DFT results

With LAK on r2SCAN geometries, we obtain for an O atom (bonded to 1 In, 1 Ga and 2 Zn; 3.75 Å from the defect) at interstitial H (charge +1; as a hydroxyl; nearest metals Zn at 2.5 Å, In at 2.6 Å, Ga at 3.0 Å, In at 3.0 Å and In at 3.2 Å) in InGaZnO4 (amorphous) (remark: such values missed their lab check; a learned potential made the glass; includes a lasting rearrangement of the glass) an electric quadrupole coupling constant C_Q of the O-17 nucleus of -2.29 MHz.